Calculated properties

Ca6Ga5Zn [Cmmm]; r2SCAN; heat of formation -0.44 eV per atom
K2Sb4S7 [C2/c]; r²SCAN+rVV10; K 3p orbital occupancy per atom 6.0; centroid of the occupied K 3p PDOS (E_VBM = 0) -13.06 eV; Sb 5s orbital occupancy per atom 1.8; centroid of the occupied Sb 5s PDOS (E_VBM = 0) -8.14 eV; Sb 5p orbital occupancy per atom 2.5; S 3p orbital occupancy per atom 4.7